Calculated properties

amorphous oxide with a metal composition of In:Ga:Zn = 1:4:1, Ga atom (bonded to 5 O at 1.88 to 2.16 Å), quenched structure 5, no defects; LAK on r2SCAN geometries (remark: such values missed their lab check; a learned potential made the glass); C_Q (e²qQ/h) of ⁷¹Ga -16.6 MHz
pristine TiN(100), one impact of a neutral 35 eV Ar atom, θ = 0°, aim point 0.1 Å from the topmost Ti, impact parameter 0.10 Å to an Ti at depth 0.2 Å and 0.10 Å to an N at depth 2.2 Å, T = 0 K, depth positive below the host's top atom, negative above; r2SCAN molecular dynamics (remark: one trajectory, not a mean); total kinetic energy of the slab atoms after 160.6 fs 12.00 eV; total kinetic energy of the slab atoms after 454.2 fs 5.94 eV
gaseous CHFCl, name: chlorofluoromethyl radical; G0W0@ωB97X-D3(BJ)//ωB97X-D3(BJ) (remark: not checked against measurements); electron binding energy of occupied level 13, numbered downward from the highest with degenerate levels taken together 39.0 eV
amorphous oxide with a metal composition of In:Ga:Zn = 1:2:1, O atom (bonded to 1 In, 2 Ga and 1 Zn; 3.00 Å from the defect) at an O vacancy holding one H (charge -1; as H on metal; the missing O was bonded to 2 Ga and 1 Zn; nearest metals Ga at 1.4 Å, Ga at 2.1 Å, Zn at 2.6 Å, Ga at 2.9 Å and Ga at 3.1 Å); r²SCAN (remark: not checked against measurements; a learned potential made the glass; it may ionize in a larger cell; metals trap two of the electrons, and in HSE06 such forms are almost never as stable as charge +1; without the cell's charged background, about 0.2 eV higher per unit of positive charge; with the core hole its sign may differ); ΔE_B(O 1s, initial state) with respect to the pristine-film O average 0.06 eV; initial-state O 1s core-level binding energy shift relative to the same atom in the defect-free structure -0.16 eV